Formula	Space group	Theory	Calculated density [g cm⁻³]	E$_{hull}$ (compound itself excluded from the hull) [meV/atom]	Atomisation energy per atom [eV/atom]	DOS(E$_{F}$) [per eV per atom]
WCrS$_{4}$	P$\bar{6}$m2	r2SCAN+rVV10	5.72	91	4.88	0.10